Computed values

RPA@r2SCAN run on SiGeO4 (I-4) finished: ΔE_mix vs. I-42d SiO2 and I-42d GeO2 = 8.725 meV atom⁻¹